DFT results

Compound & Case & Method & Remark & Result \\
\hline
W(C$_2$H$_4$)Br(ads) on W(110) & - & RPBE//rev-vdW-DF2 & the same calculation in rev-vdW-DF2 missed its lab check & formation energy taking W(s), HBr(g), CH$_4$(g) and H$_2$(g) as the reference states 0.61 eV \\
interstitial F in amorphous InGaZnO4 (cooled at 270 K/ps) & at a site where it rests at charge -1 as a fluoride ion, with F bonded to Zn at 2.09 Å, In at 2.17 Å, In at 2.23 Å, Fermi level at the conduction band minimum, against ½F2 & HISS & a learned potential made the glass; not checked against measurements; one site in one model; includes a lasting rearrangement of the glass & E^f (q = -1) -4.35 eV \\
SiClF adsorbed on Co/Si-terminated CoSi2(110) & - & rev-vdW-DF2 & this method missed its lab check & formation energy relative to HF(g), SiH$_4$(g), HCl(g) and H$_2$(g) -2.69 eV \\
MoCp(CO) adsorbed on Mo(321) & - & RPBE//rev-vdW-DF2 & the same calculation in rev-vdW-DF2 missed its lab check & formation energy taking Mo(s), CH$_4$(g), H$_2$O(g) and H$_2$(g) as the reference states 6.02 eV \\
CH3C(C)CHC(C)CH2 adsorbed on Ru(0001) & - & optB88-vdW//rev-vdW-DF2 & the same calculation in rev-vdW-DF2 missed its lab check & ΔE$_{form}$ (ref. CH$_4$(g) and H$_2$(g)) 5.56 eV \\
an O vacancy near the interface of amorphous HfO2 on amorphous InGaZnO4 & 1.4 Å into the amorphous InGaZnO4 from interface 1, at a site bonded to 1 Ga + 2 Zn, Fermi level at the VBM of amorphous InGaZnO4, against O2 molecules & HSE & one site in one model; includes a wider rearrangement of the stack; the carrier is trapped on other atoms nearby; not converged with the cell's size; not checked against measurements & defect formation energy E$_f$ for q = +1 -1.13 eV; defect formation energy E$_f$ for q = 0 1.49 eV \\
CH$_3$C(CH)N(ads) on Ni(111) & - & optB88-vdW//rev-vdW-DF2 & the same calculation in rev-vdW-DF2 missed its lab check & formation energy (gas-phase references: CH$_4$, NH$_3$, H$_2$) 2.95 eV \\
an O vacancy near the interface of amorphous Al2O3 on amorphous In3GaZn2O8 & 2.3 Å into the amorphous In3GaZn2O8 from interface 1, at a site bonded to 2 Ga + 1 Zn, Fermi level at the VBM of amorphous In3GaZn2O8, against O2 molecules & HSE & one site in one model; not converged with the cell's size; not checked against measurements & defect formation energy E$_f$ for q = +1 1.62 eV \\
CHCHCHCHCH adsorbate on the aluminum-terminated (001) face of θ-CuAl$_2$ & - & r²SCAN+rVV10//rev-vdW-DF2 & the same calculation in rev-vdW-DF2 missed its lab check & ΔE$_{form}$ (ref. CH$_4$(g) and H$_2$(g)) 5.61 eV \\
CH$_3$CCH$_2$ adsorbate on RuAl(100), Al-terminated & - & optB88-vdW//rev-vdW-DF2 & the same calculation in rev-vdW-DF2 missed its lab check & ΔE$_{form}$ (ref. CH$_4$(g) and H$_2$(g)) 2.50 eV \\
interstitial-type H defect near the boundary of non-crystalline HfO$_2$ on non-crystalline In$_3$GaZn$_2$O$_8$ & site in a-In$_3$GaZn$_2$O$_8$ at 6.3 Å from interface no. 1, bound to 1 O in the +1 state and to 2 In in the -1 state, Fermi energy at the a-In$_3$GaZn$_2$O$_8$ valence band edge, vs. H$_2$ molecules & r²SCAN & one site in one model; not checked against measurements & defect formation energy E$_f$ for q = +1 -1.80 eV; defect formation energy E$_f$ for q = 0 2.07 eV \\
one N atom replacing one O atom in amorphous In-Ga-Zn oxide (In:Ga:Zn atomic ratio 1:4:1) & relative to half a molecule each of N$_2$ and O$_2$, electron chemical potential at the CBM, O site with original nearest neighbours Ga at 1.83, 1.87 Å and In at 2.25 Å & HISS & a learned potential made the glass; not checked against measurements, and a related check on crystals missed; one site in one model & E^f (q = +1) 6.95 eV; E^f (q = -1) 3.53 eV \\
an O vacancy near the interface of SiO2 on GaN(1-100) & 0.7 Å into the amorphous SiO2 from interface 2, at a site bonded to 1 Ga + 1 Si, Fermi level at the VBM of GaN, against O2 molecules & r²SCAN & one site in one model; not converged with the cell's size; not checked against measurements & defect formation energy E$_f$ for q = +2 2.53 eV; defect formation energy E$_f$ for q = +1 3.77 eV \\
Ti(C$_2$H$_5$)(CH$_3$)Cl$_2$ adsorbate on Al$_3$Ti(110), Al-terminated & - & r²SCAN+rVV10//rev-vdW-DF2 & the same calculation in rev-vdW-DF2 missed its lab check & formation energy taking Ti(s), CH$_4$(g), HCl(g) and H$_2$(g) as the reference states -2.60 eV \\
(N$_2$)_i in a-InZnO (In:Zn = 1:1) & at a site beside a void where it rests at charge 0 as an N2 molecule, with N bonded to Zn at 2.37 Å, and N bonded to Zn at 2.17 Å, Zn at 2.36 Å, Fermi level at the conduction band minimum, against N2 gas & DD-PBE0 & a learned potential made the glass; not checked against measurements; without dispersion; one site in one model & E^f (q = 0) 2.65 eV \\
SiI$_2$N(CH$_3$)$_2$/t-MoSi$_2$(112) (Si-terminated) & - & r²SCAN+rVV10//rev-vdW-DF2 & the same calculation in rev-vdW-DF2 missed its lab check & formation energy with respect to gaseous CH$_4$, NH$_3$, SiH$_4$, HI and H$_2$ -1.84 eV \\